amorphous Al2O3 with 7.2 OH per nm², reaction Mo(CO)6 → Mo(CO)5* + CO at a full inhibitor layer of iodoethane (bound by EtI + H* → C2H5* + HI; 4.5 per nm²), less one molecule per cell,, 1.11 nm² cell | rev-vdW-DF2//r2SCAN+rVV10 (remark: not checked against measurements; one patch of a glass that a learned potential made; the slab has a lower form) | ΔE_r for forming the adsorbed products from the non-interacting reactants 0.69 eV
cleavage of adsorbed cyclo[CH(SiI)CHCHCHCH] into adsorbed cyclopentadienyl and adsorbed SiI on the Si-terminated NbSi2(10-12) surface | rev-vdW-DF2 (remark: not checked against measurements; a pose with a barely broken bond is lower) | reaction energy with each species adsorbed separately -0.30 eV
reaction Al(CH3CH(CH2)CH3)(acac)* → Al(CH3CH(CH2)CH3)* + acac* on Al-terminated RuAl(100), acac: acetylacetonate | r2SCAN+rVV10//rev-vdW-DF2 (remark: this method puts whole depositions too far uphill) | reaction energy with each species adsorbed separately 2.46 eV
clean (110) facet of Mo, reaction MoF6 → MoF4* + F* + F* (in which further bonds part too), 1.12 nm² cell | RPBE//r2SCAN+rVV10 (remark: not checked against measurements; other bonds change too) | reaction energy from the separated reactants to the adsorbed products, with the surface annealed -3.54 eV
amorphous Si3N4 with 4.3 NH2 and 4.3 NH per nm², reaction N-H* + HfCpCl3 → N-HfCl3* + CpH (HfCpCl3 = trichloro(cyclopentadienyl)hafnium), 1.16 nm² cell | rev-vdW-DF2//r2SCAN+rVV10 (remark: not checked against measurements; its edge-sharing tetrahedra may be unusually reactive; one patch of a glass that a learned potential made; the slab has a lower form) | ΔE_r for forming the adsorbed products from the non-interacting reactants -0.60 eV | reaction energy between isolated reactants and isolated products -0.20 eV | energy of desorption of the volatile product 0.40 eV
Si(100)-(2×1), with one F on each dimer atom, etch step (*Si)2(*SiF)Si• + FNO(g) → (*Si)2(*SiF)SiF + NO(g) (the dangling bond taking F from FNO), 1.18 nm² cell | HSE06-D3(BJ)//r2SCAN+rVV10 with a ωB97M-V cluster correction (remark: not checked against measurements; other bonds change too) | ΔE_rxn with reactants and products at infinite separation -3.15 eV | E(adsorbed products) − E(separated reactants) -4.09 eV | E_des of the gaseous product 0.94 eV
*NH2 + *O → *NH + *OH on Ru(10-11) | r2SCAN+rVV10//rev-vdW-DF2 (remark: not checked against measurements) | reaction energy with each species adsorbed separately -0.13 eV
hydroxylated m-ZrO2(-111) with 4.5 bridging OH/nm², reaction [C4H9S]* + Ru(EtCp)2 → EtCp* + [C4H9S]Ru(EtCp)* (Ru(EtCp)2 = bis(ethylcyclopentadienyl)ruthenium) at a full inhibitor layer of butanethiol (bound by BuSH + OH* → C4H9S* + H2O; 3.0 per nm²), less one molecule per cell,, 1.33 nm² cell | rev-vdW-DF2//r2SCAN+rVV10 (remark: not checked against measurements) | ΔE_r for forming the adsorbed products from the non-interacting reactants 0.77 eV